Computed values

Crystal  Space group  Case  Theory  Result
GeSi<sub>9</sub>  Imm2  at the lattice parameters of SnSi<sub>9</sub>  GGA-PBEsol  average distance from each atom to its closest neighbor 2.392 Å; avg. NN distance at the Ge site (4 neighbors) 2.429 Å
Al<sub>3</sub>NPAs  Imm2  under uniaxial strain of +1% in the [010] direction, other dimensions fixed  r²SCAN  average distance from each atom to its closest neighbor 2.190 Å; minimum first-shell distance around N 2.026 Å; maximum first-shell bond length around nitrogen 2.045 Å
Co<sub>7</sub>In  Fm-3m  at the lattice parameters of Rh<sub>7</sub>In  r²SCAN  average distance from each atom to its closest neighbor 2.727 Å; avg. NN distance at the Co site (12 neighbors) 2.727 Å
AlNb4  I4/m  on the lattice of AlW4  r²SCAN  average distance from each atom to its closest neighbor 2.670 Å; avg. NN distance at the Nb site (14 neighbors) 2.911 Å